{"formula": "Al7BN8", "sg": "Cm", "case": "In on the B site (InB), ordered alloy", "xc": "DD-RSH-CAM", "remark": "a charge may not be stable; the carriers may be the host's own; a further charge may be stable", "lowest thermodynamically stable charge state [e]": -4}
{"formula": "3C-CSi", "sg": "F-43m", "case": "Cu on the C site (CuC), neutral charge state, spin magnetic moment 3 μB", "xc": "DFT-r2SCAN", "Cu self-force constant (same in all directions) [eV/Å²]": 18.7}
{"formula": "amorphous In-Zn-O with In:Zn = 2:1", "case": "Zn atom (bonded to 5 O at 1.88 to 2.29 Å), non-defective cell, melt-quench realization 8", "xc": "DFT-r2SCAN", "remark": "such values missed their lab check; a learned potential made the glass", "⁶⁷Zn NMR quadrupolar coupling parameter C_Q [MHz]": -20.2, "η (EFG)": 0.50}
{"formula": "wurtzite ZnO with Ce on 2.08% of the cation sites and compensating vacancies on 2.08% of the cation sites", "case": "stress-free, one quasi-random Zn46CeO48 cell", "xc": "DFT-r2SCAN", "remark": "not checked against measurements", "a [Å]": 3.231, "unit-cell dimension along the c axis [Å]": 5.236}
{"formula": "I-covered InP(110) at a coverage of 4.1 I atoms/nm², starting from the clean surface", "case": "reaction HI(g) → I(surface) + 1/2 H2(g), cell area 1.47 nm²", "xc": "r²SCAN+rVV10", "remark": "this method missed its lab check on metals; a rebuilt layer, which a real surface needn't reach", "average ΔE of reaction over the coverage range from zero to the present coverage [eV]": -1.45}
{"formula": "H_fcc/Ru(0001) at θ_H = 1", "case": "C atom (in C12H33HfN4, which has no bond to the surface; bonded to 2 H, N and C; C-N 1.46 Å, C-C 1.51 Å) of reacted Hf(NEtMe)4 (turned into C12H33HfN4 (with H from the slab, with no bond to the surface)), surface coverage 0.63 nm⁻²", "xc": "r²SCAN on r²SCAN+rVV10 geometries", "remark": "other products may be lower", "ground-state Bader charge of C [e]": 0.35}
{"formula": "monoclinic O2Zr", "sg": "P2_1/c", "case": "Al on the Zr site complexed with H at an interstitial site (Al_Zr–H_i), charge -1, spin 1/2, about C1 symmetry, nucleus: Zr with 7 O at 2.03 to 2.31 Å, 3.92 Å from the atom with the most spin", "xc": "DFT-HSE06", "remark": "hardly checked against measurements for such a metal; this charge is never the stable one; the orbital term is left out, and may be large; the isotropic part lacks core polarization", "anisotropic component (A∥ − A_iso)/2 of the ⁹¹Zr hyperfine tensor [MHz]": 0.89}
{"formula": "shorted metal-ferroelectric-metal structure of Pca2_1 ZrO2(001) with W(110) as top and bottom electrodes", "case": "8 cation planes thick, bcc W strained to fit the film, abrupt single-domain model, polarization counted from cubic fluorite, with 1/2 H added for each outermost cation at its top interface, polarized toward the top interface", "xc": "r²SCAN+rVV10", "remark": "the same calculation in HSE06 missed its lab check", "n-type Schottky barrier with polarisation pointing away from the interface [eV]": 1.57, "Φn (P pointing toward the interface) [eV]": 1.72, "EF − EV at the interface that the polarisation points away from [eV]": 2.84, "hole Schottky barrier height with polarization pointing toward the interface [eV]": 2.70}